At the r²SCAN+rVV10 level, Tl2HgSiS4 (I-42m) shows an electron effective mass of 0.47 m_e. At the r²SCAN+rVV10 level, Sn₂SiSe₄ (P2₁/c, #14) shows an electrons per atom (filled shells, Sn 5s) of 1.9, a band centre from the valence band top (filled shells, Sn 5s) of -5.52 eV, an electrons per atom (filled shells, Sn 5p) of 1.7, an electrons per atom (filled shells, Si 3p) of 2.3, an electrons per atom (filled shells, Se 4p) of 4.5 and a band centre from the valence band top (filled shells, Se 4p) of -2.75 eV.